First-principles data

Crystal & System & Theory & Remark & Result \\
\hline
Ti(CH3C(CH3)O) adsorbed on Si-terminated C54-TiSi2(111) & - & rev-vdW-DF2 & this method missed its lab check & formation energy taking Ti(s), CH$_{4}$(g), H$_{2}$O(g) and H$_{2}$(g) as the reference states 0.64 eV \\
the gas-phase dissociation GeCl4(NHMe2)⁺ (in loosely held pieces) → GeCl4⁺ + HNMe2 & - & ωB97M-V//ωB97X-D3(BJ) & not checked against measurements & dissociation energy at 0 K 3.52 eV \\
gaseous Cd2(S2CNEt2)4 & from the crystal with space group P21/c, 2 formula units per primitive cell & rev-vdW-DF2 & - & μ 0.00 D; lowest normal-mode frequency (harmonic) 4 cm⁻¹; average length of the Cd–S bonds 2.654 Å \\
second transition state in the aqueous cleavage of the Si-N bond of Si(OH)3-NHSiH3 (a cluster model of silicon nitride) by F⁻ & no further explicit waters, etchant at 1 mol/L, associative path; at this point: Si-N breaks and H transfer & B3LYP-D4/C-PCM & - & Si–N distance to the leaving group 2.605 Å; modulus of the imaginary frequency ω$_{i}$ 191 cm⁻¹ \\